compound, system, functional, remark, "Mo 3d5/2 binding energy (referenced to the Fermi level, calibrated to one measured line) [eV]", ΔEB(Mo 3d5/2) relative to the substrate line [eV]
bare Mo(110) surface, "Mo atom (in Cl3Mo; bonded to 3 Cl, and to 3 Mo of the surface) of the adsorbed product of the step MoCl4* → MoCl3* + Cl* (earlier: MoCl5 dissociates at its bond to Cl), coverage 0.89 per nm²", PBEsol ΔSCF on r2SCAN+rVV10 geometries, "its lab check passed, but had no case like this; the product may have lower forms; less sure for a transition metal in a compound", 227.64, -0.26